Within ωB97M-V/SMD//B3LYP-D4, H2SO4-promoted Si–N hydrolysis of the silicon nitride model cluster Si(NH2)3-NHSiH3 in water (with 3 extra water molecules treated explicitly, 1 mol L⁻¹ preassembled etchant, via an associative pathway) (remark: this method missed its lab check; the vibrations don't confirm a saddle) is found to have an electronic energy of the sixth transition state relative to the separated reactants (H transfer) of -164.7 kJ/mol.